First-principles data

Compound, Case, Functional, Remark, Result
interstitial Cl in a stack with an a-Al2O3 dielectric and Ru(0001) top and bottom electrodes, "interface 1, 2.0 Å from the electrode's surface plane, 10.5×10¹³ /cm²", LAK, one site in one model, number of Bader electrons that the electrode gains from the defect -0.50; Bader charge of the Cl atom -0.58 e
"B interstitial in an a-HfO2/a-SiO2 stack sandwiched between TiN(001) electrodes, with an excess of 1.7 O atoms per nm²", "1.5 Å from the electrode's outer plane at interface 1 (with the amorphous HfO2), 8.6×10¹³ per cm²", r²SCAN, one site in one model, "number of Bader electrons that the electrode gains from the defect 1.68; length of the B atom's shortest bond, to O 1.410 Å; Bader charge of the B atom 2.33 e"
Hf site occupied by La in a stack of amorphous HfO2 between two TiN(001) contacts, "2.5 Å from the outermost electrode layer at interface 1, site with 1 N + 5 O nearest neighbours, areal density 8.6×10¹³ cm⁻²", LAK, one site in one model, number of Bader electrons that the electrode gains from the defect -0.43; Bader charge of the La atom 2.08 e
Y on Hf's site in a stack of monoclinic HfO2(010) between Mo(110) electrodes, "2.6 Å from the electrode's outer plane at interface 1, at a site bonded to 1 Mo + 5 O, 9.4×10¹³ per cm²", GGA-PBEsol, one site in one model, number of Bader electrons that the electrode gains from the defect -0.19; Bader charge of the Y atom 1.99 e